crystal, system, functional, remark, result
amorphous SiO2 film surface with an areal OH density of 4.1/nm², "reaction O-H* + Al(iBu)3 → O-Al(iBu)2* + isobutane (Al(iBu)3 = triisobutylaluminium), 1.45 nm² cell, gas at 10 Pa", transition-state theory on optB88-vdW//r2SCAN+rVV10, not checked against measurements; one patch of a glass that a learned potential made; the reference surface relaxed to a lower form; the slab has a lower form, log10 of the desorption rate constant of the gaseous product in s⁻¹ at 250 °C 12.2
amorphous Al2O3 film surface with an areal OH density of 7.2/nm², "reaction C5H9O2* + H* → tBuCOOH at a full inhibitor layer of pivalic acid (bound by tBuCOOH + OH* → C5H9O2* + H2O; 3.6 per nm²), 1.11 nm² cell", transition-state theory on r2SCAN+rVV10, this method missed its lab check on layers' densities and losses; one patch of a glass that a learned potential made; the slab has a lower form, log10 of the desorption rate constant of the gaseous product in s⁻¹ at 250 °C 8.3
"Si(110), with one H on each top Si atom", "reaction Si-H* + SiH3Me → Si-SiH2Me* + H2 (SiH3Me = methylsilane), 1.25 nm² cell, gas at 10 Pa", transition-state theory on rev-vdW-DF2//r2SCAN+rVV10, not checked against measurements, log10 of the desorption rate constant of the gaseous product in s⁻¹ at 250 °C 11.5
amorphous HfO2 film surface with an areal OH density of 6.7/nm², "reaction O-H* + Hf(NMe2)4 → O-Hf(NMe2)3* + HNMe2 (Hf(NMe2)4 = tetrakis(dimethylamido)hafnium) at a full inhibitor layer of trichloro(propyl)silane (bound by Si(nPr)Cl3 + H* → SiC3H7Cl2* + HCl; 2.5 per nm²), less one molecule per cell,, 1.19 nm² cell, gas at 10 Pa", transition-state theory on ωB97M-V//r2SCAN+rVV10, "not checked against measurements; a surface atom is drawn up, over an unknown barrier; one patch of a glass that a learned potential made; with estimated vibrations", log10 of the desorption rate constant of the gaseous product in s⁻¹ at 250 °C 12.5
"β-Si3N4(0001) with 6.0 OH and 6.0 NH per nm², carrying the product of O-H* + MoO2Br2 → O-MoO2Br* + HBr", "reaction MoO2Br* + H2 → MoHO2* + HBr, 1.50 nm² cell, gas at 10 Pa", transition-state theory on r2SCAN+rVV10, not checked against measurements; the reference surface relaxed to a lower form; the slab has a lower form, "log10 of the desorption rate constant of the gaseous product in s⁻¹ at 250 °C 12.0; base-10 logarithm of the reactive sticking coefficient, 250 °C -15.9"
clean (100)-oriented TiN surface, "reaction [C4H9S]* + SiH2I2 → I* + [C4H9S]SiH2I at a full inhibitor layer of butanethiol (bound by BuSH → C4H9S* + ½ H2; 5.6 per nm²), 1.78 nm² cell, gas at 10 Pa", transition-state theory on optB88-vdW//r2SCAN+rVV10, not checked against measurements; other bonds change too; the reference layer relaxed to a lower form; with estimated vibrations, log10 of the desorption rate constant of the gaseous product in s⁻¹ at 400 °C 13.0